Calculated properties

When Ca2HFCl2 [P-4m2] is calculated with DFT-PBEsol, the bulk modulus is 53 GPa.
We ran DFT-PBEsol on Al3 In1 N1 Sb3 [R3m, #160] and found that its bulk modulus is 58 GPa.
When In3BN2As2 [Cm] is calculated with PET-MAD-S 1.6 (machine-learned potential), the bulk modulus is 89 GPa.
When NaAcSeTe [R3m] is calculated with DFT-PBEsol, the bulk modulus is 29 GPa.
We ran PBE0 on Mg1 N4 Sc2 Zr1 [I-42m, #121] and found that its bulk modulus is 142 GPa.
We ran MACE-MPA-0 (machine-learned potential) on Sn2Mn2S3Te [Pm] and found that its bulk modulus is 29 GPa.
When Ru5IrNi3 [P31m] is calculated with PET-OMat-S (machine-learned potential), the bulk modulus is 253 GPa.
We ran DFT-PBEsol on BaInAlTe4 [P4/nbm] and found that its bulk modulus is 23 GPa.
We ran DFT-PBEsol on CaCu2SiS4 [I-42m] and found that its bulk modulus is 69 GPa.
We ran DFT-PBEsol on Zr6CuGa [Pm-3] and found that its bulk modulus is 111 GPa.
When Ca3Lu4O9 [R32] is calculated with MACE-MPA-0+D3(BJ) (machine-learned potential), the bulk modulus is 125 GPa.
When FrNa2AsS4 [I-42m] is calculated with DFT-PBEsol, the bulk modulus is 23 GPa.